According to rev-vdW-DF2, adsorbed AlH3Cl on Al-terminated Al3Ta(110) has a nearest-neighbor distance from adsorbate Al to surface Al of 2.69 angstrom, a smallest bond length between Al of the adsorbate and Ta of the surface of 2.72 angstrom, a smallest bond length between Cl of the adsorbate and Al of the surface of 2.46 angstrom, a smallest bond length between H of the adsorbate and Al of the surface of 1.74 angstrom, an internal Al-Cl bond length of the adsorbate of 2.33 angstrom and a maximum Al-H bond length within the adsorbate of 1.87 angstrom. According to rev-vdW-DF2, adsorbed AlHI on Al-terminated RuAl(100) has a nearest-neighbor distance from adsorbate Al to surface Al of 2.57 angstrom, a smallest bond length between H of the adsorbate and Al of the surface of 1.76 angstrom, a smallest bond length between I of the adsorbate and Al of the surface of 2.83 angstrom, an internal Al-H bond length of the adsorbate of 1.74 angstrom and an internal Al-I bond length of the adsorbate of 2.76 angstrom. At the rev-vdW-DF2 level, surface-bound Al(CH3)I2 on aluminum-terminated θ-CuAl2(001) shows a nearest-neighbor distance from adsorbate Al to surface Al of 2.57 angstrom, a smallest bond length between I of the adsorbate and Al of the surface of 2.80 angstrom, an internal Al-C bond length of the adsorbate of 1.97 angstrom, an internal C-H bond length of the adsorbate of 1.10 angstrom and an internal Al-I bond length of the adsorbate of 2.75 angstrom. At the rev-vdW-DF2 level, AlBr3 on Al/Sc-terminated Al3Sc(111) shows a nearest-neighbor distance from adsorbate Al to surface Al of 2.61 angstrom, a smallest bond length between Al of the adsorbate and Sc of the surface of 3.14 angstrom, a smallest bond length between Br of the adsorbate and Sc of the surface of 2.81 angstrom and a maximum Al-Br bond length within the adsorbate of 2.55 angstrom.